Computed values

Compound & Functional & Ru–C distance in the transition state, breaking bond [Å] & TS imaginary mode frequency with a frozen slab (absolute value) [cm-1] & q_ads(TS), net Bader charge [e] & ZPE difference between transition state and initial state [eV] \\
\hline
reaction Ru(cyclo[CCHCHCHCH])(Cp)* → Ru(Cp)* + cyclo[CCHCHCHCH]* on Ru(10-11) & rev-vdW-DF2 & 2.63 & 150 & -0.47 & -0.08 \\